DFT results

formula & space group & system & functional & remark & isotropic HFCC of ²⁹Si [MHz] & axial component b of the ²⁹Si hyperfine tensor (A∥ = a + 2b) [MHz] \\
\hline
diamond cubic Si & Fd-3m & Ge on Si's site next to Zn on Si's site, charge +1, spin 3/2, about C3v symmetry, nucleus: Si with 3 Si at 2.34 Å and 1 Zn at 2.44 Å, 2.44 Å from the atom with the most spin, mean of 3 alike & DD-PBE0 on HSE06 geometries & the ground state is unsure; probably depends on the cell's size; sensitive to the k-mesh; the isotropic part lacks core polarization & -14.1 & -8.15 \\
4H-SiC & - & O–N complex (Oᵢ–Nᵢ), 4H polytype, charge 0, spin 1/2, about Cs symmetry, nucleus: Si with 1 O at 1.81 Å, 1 N at 1.83 Å and 3 C at 1.88 to 1.92 Å, 1.83 Å from the atom with the most spin & r2SCAN on HSE06 geometries & this charge is never the stable one; the isotropic part lacks core polarization & 20.4 & 0.72 \\